Simulation summary

CaAu2GeS4 (space group I222, orthorhombic) | r²SCAN and r²SCAN+rVV10 | static dielectric constant κ: 13.8
Ca3ZnGe5O14 (space group P321, trigonal) | r²SCAN | static dielectric constant κ: 18.4
BaSrPdF6 (space group Aea2) | r²SCAN | static dielectric constant κ: 6.7
Bi4V2O11 (space group Cm, monoclinic) | r²SCAN | static dielectric constant κ: 24.9 [experimental value: Bi4V2O11 (phase not stated): static permittivity 63 (ceramic, combustion-synthesised)]
AgMgGaSe3 (space group Cm, monoclinic) | r²SCAN and r²SCAN+rVV10 | static dielectric constant κ: 8.9
Ca6RuO8 (space group Fm-3m, cubic) | PBEsol+U | static dielectric constant κ: 12.4
InS (space group R3m, rhombohedral) | r²SCAN and r²SCAN+rVV10 | static dielectric constant κ: 8.8
BaY2Si2O7F2 (space group P-1, triclinic) | r²SCAN | static dielectric constant κ: 9.9
Ag2MgTiS4 (space group I-4, tetragonal) | r²SCAN | static dielectric constant κ: 9.7
Zn2GaTaN4 (space group Pmn21, orthorhombic) | r²SCAN | static dielectric constant κ: 11.3
Ti3SnO8 (space group P2, monoclinic) | r²SCAN | static dielectric constant κ: 44.2
SeF (space group P1, triclinic) | r²SCAN and r²SCAN+rVV10 | static dielectric constant κ: 5.9
CdSiN2 (space group Pna21, orthorhombic) | r²SCAN | static dielectric constant κ: 10.7
EuMnSbF (space group P4/nmm) | PBEsol+U | static dielectric constant κ: 16.4
SrMg2V2O8 (space group I41cd, tetragonal) | r²SCAN | static dielectric constant κ: 12.5
K4ZnAs2 (space group R-3m, rhombohedral) | r²SCAN and r²SCAN+rVV10 | static dielectric constant κ: 7.7